DFT results

| compound | symmetry | case | method | calculated E_gap [eV] |
|---|---|---|---|---|
| BeCe2As2Te | P-6m2 | at 3 GPa | RPBE+D3 | 0.00 |
| PbCdH4 | P4/mmm | at 2 GPa | LDA | 0.00 |